DFT results

compound & space group & system & theory & result \\
\hline
SnSi4C5 & P3m1 & -0.75% biaxial strain in the (0001) plane & MACE-MPA-0 (machine-learned potential) & energy relative to the unstrained cell 1.890 meV/atom; mean in-plane stress, positive in tension -3.525 GPa \\
TiVN$_{2}$ & #25 & +1% biaxial strain parallel to (010) & LAK & density of states within about 0.2 eV of the Fermi level 0.788 states/eV per atom; mean Fermi velocity 2.031 10⁵ m/s; energy relative to the unstrained cell 3.772 meV/atom; mean in-plane stress, positive in tension 6.742 GPa \\